compound  symmetry  functional  result
La6AgZn3  P2_1/m, No. 11  r2SCAN meta-GGA  3d orbital population per Zn atom (occupied states) 9.9; centroid of the occupied Zn 3d PDOS (E_F = 0) -7.05 eV
YCo4Al  P-6m2  r2SCAN meta-GGA  B_0 135 GPa
Co2PtS4  Fd-3m, No. 227  r2SCAN meta-GGA  d_NN(Co–S) 2.25 Å; d_NN(Pt–S) 2.29 Å
La12Co5Sb  Immm  r2SCAN meta-GGA  d_NN(La–Co) 2.61 Å; d_NN(La–Sb) 3.56 Å